TlN2F [Cm]
functional: r2SCAN+rVV10
theoretical min. direct gap (incl. SOC): 3.60 eV

TlYSeS [P-6m2]
functional: r2SCAN+rVV10
theoretical min. direct gap (incl. SOC): 2.55 eV

BaSiTeO6 [P-31c]
functional: DFT-r2SCAN
theoretical min. direct gap (incl. SOC): 4.38 eV

In4ICl3 [Cmmm]
functional: r2SCAN+rVV10
theoretical min. direct gap (incl. SOC): 0.93 eV

LuBiSe3 [R3m]
functional: r2SCAN+rVV10
theoretical min. direct gap (incl. SOC): 0.52 eV

BiInCl4 [C2/c]
functional: r2SCAN+rVV10
theoretical min. direct gap (incl. SOC): 2.05 eV

KPbB5O9 [P21/c]
functional: DFT-r2SCAN
theoretical min. direct gap (incl. SOC): 4.52 eV

Rb3La2BiSe6 [C2/m]
functional: r2SCAN+rVV10
theoretical min. direct gap (incl. SOC): 2.41 eV

K3AuI2 [Immm]
functional: r2SCAN+rVV10
theoretical min. direct gap (incl. SOC): 3.64 eV

RaCa2(CO3)2F2 [Cmcm]
functional: DFT-r2SCAN
theoretical min. direct gap (incl. SOC): 5.54 eV

Ac2PtN2 [I4/mmm]
functional: DFT-r2SCAN
theoretical min. direct gap (incl. SOC): 0.10 eV

BiHfZrO6 [Cmm2]
functional: DFT-r2SCAN
theoretical min. direct gap (incl. SOC): 0.99 eV

TiRhSn [Cm]
functional: DFT-r2SCAN
theoretical min. direct gap (incl. SOC): 0.75 eV

Li3CuTe2 [Ibam]
functional: DFT-r2SCAN
theoretical min. direct gap (incl. SOC): 2.30 eV

TlBaSeBr [R-3m]
functional: r2SCAN+rVV10
theoretical min. direct gap (incl. SOC): 2.07 eV

LiPaO3 [Pnma]
functional: DFT-r2SCAN
theoretical min. direct gap (incl. SOC): 2.94 eV

Ca4BiSbS [I4mm]
functional: r2SCAN+rVV10
theoretical min. direct gap (incl. SOC): 0.92 eV

HgAlTeBr [P3m1]
functional: r2SCAN+rVV10
theoretical min. direct gap (incl. SOC): 2.65 eV

TlAcO3 [P21/m]
functional: DFT-r2SCAN
theoretical min. direct gap (incl. SOC): 1.86 eV

LiPaAsN [P4/nmm]
functional: DFT-r2SCAN
theoretical min. direct gap (incl. SOC): 0.26 eV

Ac2HgO4 [C2/m]
functional: DFT-r2SCAN
theoretical min. direct gap (incl. SOC): 2.70 eV

Tl2CeBr2Cl4 [C2/m]
functional: r2SCAN+rVV10
theoretical min. direct gap (incl. SOC): 1.34 eV

Na4PbSi2Se6 [C2]
functional: r2SCAN+rVV10
theoretical min. direct gap (incl. SOC): 2.23 eV

Y2Te3 (yttrium sesquitelluride) [R-3m]
functional: r2SCAN+rVV10
theoretical min. direct gap (incl. SOC): 1.75 eV